Computed values

Formula, System, Method, Remark, Result
amorphous SiO2 with 4.1 OH/nm², "MoO2Cl2 adsorbed on a full inhibitor layer of pyridine (bound by pyridine → pyridine*; 2.1 per nm²), 1.45 nm² slab cell, gas phase at 10 Pa", transition-state theory on optB88-vdW//r2SCAN+rVV10, not checked against measurements; one patch of a glass that a learned potential made; the slab has a lower form; with estimated vibrations, "log10 of the equilibrium site occupancy (fraction of sites) by the intact molecule at 400 °C, neglecting reactions -5.5"
pristine Ru(0001), "WCl5 adsorbed, 1.01 nm² slab cell, gas phase at 10 Pa", transition-state theory on r2SCAN+rVV10, -, "log10 of the equilibrium site occupancy (fraction of sites) by the intact molecule at 250 °C, neglecting reactions 0.0"